Crystal	Symmetry	System	Theory	Remark	Result
tetragonal TiPtAuAg	I-4m2, No. 119	-	EAM (force field)	-	compression modulus 147 GPa
trigonal HfV2S4Se2	P-3m1, No. 164	-	r²SCAN+D3(BJ)	-	lowest zone-center optical phonon frequency (negative if imaginary) 24.19 cm^-1
KBaP	F-43m	-	DD-r²SCANH	-	calculated band gap 2.30 eV
CuPS	Pnma	-	DFT-r2SCAN	-	density of electronic states g(E) within roughly 0.4 eV on either side of the Fermi level 0.080 states/eV per atom
tetragonal Pd2Ni4ZnCd5	I4/mmm, No. 139	at 4.5 GPa	PET-OMAD-S (machine-learned potential)	without LO-TO splitting	ω_max(Γ) 247 cm^-1
orthorhombic TiWMo2Si8	Pmmm, No. 47	-	r²SCAN+SOC	-	average volume per atom 13.5 Å³/atom
Ga6NPSb4	Pmm2	-	DFT-HSE06	-	average volume per atom 23.8 Å³/atom
orthorhombic InScCu2	Immm, No. 71	-	MS-PBEl	-	density of electronic states g(E) within roughly 0.4 eV on either side of the Fermi level 0.357 states/eV per atom